{"formula": "In2Ti2O7", "sg": "C2/m", "case": "(110) surface, 5.2 Å film", "xc": "DFT-PBEsol", "electron affinity [eV]": 4.28}
{"formula": "K2PbSeTe", "sg": "P21/m", "case": "(010) surface, 13.5 Å film", "xc": "DFT-HSE06", "electron affinity [eV]": 2.46}
{"formula": "Ca2NCl", "sg": "P63/mmc", "case": "(11-20) surface, 5.4 Å film", "xc": "DFT-r2SCAN", "electron affinity [eV]": 1.85}
{"formula": "Ga2InTe2Se", "sg": "Cm", "case": "ultrathin sheet, 1 layer", "xc": "rev-vdW-DF2", "electron affinity [eV]": 3.99}
{"formula": "Ga6Se5S", "sg": "Cm", "case": "ultrathin sheet, 2 layers", "xc": "HSE06+D3(BJ)", "remark": "doubtful", "electron affinity [eV]": 3.57}
{"formula": "TiV2O5", "sg": "Cmcm", "case": "(001)-oriented surface, 14.6 Å film", "xc": "DFT-r2SCAN", "electron affinity [eV]": 3.59}
{"formula": "SnHfS4", "sg": "P21/m", "case": "ultrathin sheet, 2 layers", "xc": "HSE06+D3", "electron affinity [eV]": 5.01}
{"formula": "CuV2F12", "sg": "P-1", "case": "sheet, 2 layers", "xc": "rVV10", "electron affinity [eV]": 7.52}
{"formula": "Rb2UO4", "sg": "I4/mmm", "case": "(100) surface, 8.7 Å film", "xc": "TASK", "electron affinity [eV]": 1.56}
{"formula": "LiCaBi", "sg": "Pnma", "case": "(100) surface, 11.5 Å film", "xc": "DFT-r2SCAN", "remark": "doubtful: the cell's symmetry or starting geometry may have kept it from a lower structure", "electron affinity [eV]": 2.71}
{"formula": "AuCsC2", "sg": "P4/mmm", "case": "(110)-oriented surface, 10.0 Å film", "xc": "HSEsol", "electron affinity [eV]": 2.44}
{"formula": "BaC2", "sg": "C2/c", "case": "(010)-oriented surface, 9.4 Å film", "xc": "DFT-PBEsol", "electron affinity [eV]": 2.04}
{"formula": "AlInTe3", "sg": "P21/c", "case": "(010)-oriented surface, 8.1 Å film", "xc": "DFT-r2SCAN", "electron affinity [eV]": 4.17}
{"formula": "Sc2PBi", "sg": "P63/mmc", "case": "(11-20)-oriented surface, 3.8 Å film", "xc": "DFT-r2SCAN", "electron affinity [eV]": 4.72}
{"formula": "Zn3Se2Te", "sg": "P63mc", "case": "(10-10) surface, 3.5 Å film", "xc": "DFT-PBEsol", "electron affinity [eV]": 3.45}
{"formula": "ScYRb2S4", "sg": "P-3m1", "case": "(11-20)-oriented surface, 9.8 Å film", "xc": "DFT-r2SCAN", "electron affinity [eV]": 2.26}